amorphous SiO2 with 4.1 Si-CH3 per nm², surface O atom (bonded to 2 Si; 2.8 Å below the adsorbate-free surface's top heavy atom) beside reacted ClF3 (split into ClF (with no bond to the surface), CH3F (with CH3 from the slab, with no bond to the surface) and F (on Si)), coverage 0.69 per nm² by PBEsol ΔSCF on r2SCAN+rVV10 geometries (remark: its lab check passed, but had no case like this; one small patch, and a learned potential made the glass; other products may be lower) -> O 1s BE (vs. E_vac of the adsorbate-free surface, one-point calibration to experiment) 537.38 eV, XPS chemical shift of O 1s from the substrate component 0.08 eV
pristine (1̄11) facet of m-HfO₂, surface O atom (bonded to 2 Hf, and to C of the adsorbate; level with the adsorbate-free surface's top heavy atom) beside intact adsorbed acetic acid, coverage 0.76 per nm² by r2SCAN ΔSCF on r2SCAN+rVV10 geometries (remark: its lab check passed, but had no case like this; at best metastable, as a reacted form is lower) -> O 1s BE (vs. E_vac of the adsorbate-free surface, one-point calibration to experiment) 536.60 eV, XPS chemical shift of O 1s from the substrate component 1.12 eV, O 1s core-level shift excluding final-state screening, relative to the same line of the substrate 0.33 eV, final-state (screening) contribution to the O 1s binding energy shift from the substrate line 0.79 eV
a-Al₂O₃ with OH coverage of 7.2 nm⁻², surface O atom (bonded to H and 2 Al; donating an H bond to O; 3.4 Å below the adsorbate-free surface's top heavy atom) beside reacted HF (split into F (on Al) and H (on O)), coverage 0.90 per nm² by HSE06 ΔSCF on r2SCAN+rVV10 geometries (remark: its lab check passed, but had no case like this; one small patch, and a learned potential made the glass; the surface is metastable, as it has a lower form; other products may be lower) -> O 1s BE (vs. E_vac of the adsorbate-free surface, one-point calibration to experiment) 537.03 eV, XPS chemical shift of O 1s from the substrate component 1.04 eV